Task: estimate the r2SCAN meta-GGA result for the calcium nickel silicide CaNiSi3 (P4mm, #99).
Answer: calculated band gap 0.00 eV

Q: What does r2SCAN meta-GGA give for Sr2TeO3Br2 (P1, #1)?
A: The net magnetic moment is 0.00 μB/atom.

Q: What does r2SCAN meta-GGA give for Nb12GaGe2Te (Fm-3)?
A: The volume is 17.4 Å³/atom.

Task: estimate the r2SCAN meta-GGA result for Ca2Pt3Si (R-3m).
Answer: root-mean-square Fermi velocity 6.17 10⁵ m/s

Task: estimate the r2SCAN meta-GGA result for FeRh3 (I4/mmm).
Answer: largest atomic moment 3.33 μB, magnetisation 0.00 T, size of the spin polarisation at Fermi level 0.0 % and lead of parallel spins over the best other order -37 meV per magnetic atom

Q: What does HSE06 hybrid DFT give for the thallium strontium oxide Tl2Sr2O3 (R-3m, #166)?
A: The calculated band gap is 2.72 eV.

Task: estimate the Boltzmann equation in r²SCAN+rVV10, with Mg's mass set to 300 result for Dy2MgO2Cl4 (P-3m1) (temperature: 300, mass of: Mg, mass: 300.0).
Answer: share of the lattice thermal conductivity that is tunnelling between modes at 300 K by the Boltzmann equation in r2SCAN, with one element's mass changed 1 %, share of the heat-carrying phonons' scattering that is by four-phonon collisions at 300 K by the Boltzmann equation in r2SCAN, with one element's mass changed 6 % and free path beyond which half of the heat is carried at 300 K by the Boltzmann equation in r2SCAN, with one element's mass changed 41.6 nm

Q: What does HSE06 hybrid DFT give for palmierite-type lead orthovanadate?
A: The calculated least direct gap is 4.36 eV.